Simulation summary

| Crystal | Symmetry | Case | Method | Ionization energy [eV] |
|---|---|---|---|---|
| monoclinic RhTaO₄ (001) surface | P2/c | 5.1 Å thick layer | PBEsol | 5.62 |
| RbIF | - | (101)-oriented film, thickness t ≈ 8 Å (ordered-cell indices), Cs substitution at the outermost Rb sites | PBEsol | 4.00 |
| hafnium disulfide | - | nanosheet | HSE06 | 7.06 |
| Cs3K2AuAs2 | - | (11-20) film, about 9 Å thick (on the ordered crystal's own axes), with Cu for the outermost Au | rev-vdW-DF2 | 2.49 |